Compound; Space group; System; Theory; Result
As3Ga2In4P3; Cm, monoclinic; -; B3LYP; calculated band gap Eg 1.03 eV
gamma-CuBr; F-43m; (110) surface, 8.1 Å film; revPBE; ionization energy 4.47 eV